4H-SiC (P6_3mc, #186), chlorine–beryllium complex (Cl_C–Be_Si), 4H polytype, charge 0, spin 1/2, on the hexagonal site of C and the quasi-cubic site of Si, about C1 symmetry, nucleus: Cl with 3 Si at 2.21 to 2.50 Å and 1 Be at 2.23 Å, part of the defect, 2.5 Å from the atom with the most spin by HSE06 (remark: the isotropic part lacks core polarization; in a test radical the isotropic part was over 25% off the all-electron value) → principal ³⁵Cl hyperfine value (smallest in size) 47.7 MHz, principal ³⁵Cl hyperfine value (middle in size) 48.7 MHz, principal ³⁵Cl hyperfine value (largest in size) 54.6 MHz